Calculations on formation of the Br⁺ fragment ion from gaseous InCl2Br⁺ by neutral loss of InCl2 with ωB97M-V//ωB97X-D3(BJ) (remark: not checked against measurements) yield a dissociation energy at 0 K of 4.25 eV.

With ωB97M-V//ωB97X-D3(BJ), we obtain for the gas-phase dissociation Nb(SH)3⁻ (rearranged) → Nb(SH)2 + SH⁻ (remark: not checked against measurements) a dissociation energy at 0 K of 4.36 eV.

With ωB97M-V//ωB97X-D3(BJ), we obtain for the gas-phase dissociation As(tBu)Cl2⁻ → AsCl2⁻ + tBu (remark: not checked against measurements; a ground state's spin is unsure) a dissociation energy at 0 K of 1.95 eV.

With ωB97M-V//ωB97X-D3(BJ), we obtain for Cl atom loss from gas-phase HfCl3(NC4H8)⁻ to give HfCl2(NC4H8)⁻ (ligand: pyrrolidino) (remark: not checked against measurements) a dissociation energy at 0 K of 5.08 eV.